Computed values

- ordered BeS0.5Te0.5 [#26]: MACE-MPA-0 (machine-learned potential) bulk modulus B_0 74 GPa
- C2H8Cl2N4Te2Zn [P-1]: MACE-MPA-0+D3(BJ) (machine-learned potential) bulk modulus B_0 13 GPa
- Co4Fe [#166]: EAM (force field) bulk modulus B_0 165 GPa
- CdMgPb2Sn4Te8 [#69]: PET-MAD-S 1.6 (machine-learned potential) bulk modulus B_0 40 GPa
- CuSb3Ta2 [#115]: PBEsol bulk modulus B_0 142 GPa
- niobium dioxide [#225]: PBEsol bulk modulus B_0 286 GPa [expt.: NbO2 (phase not stated): bulk modulus 236 GPa (298 K, adiabatic)]
- Cd3Se2Te3Zn2 [#160]: MACE-MPA-0+D3(BJ) (machine-learned potential) bulk modulus B_0 46 GPa
- yttrium dodecaboride [#225]: r²SCAN bulk modulus B_0 223 GPa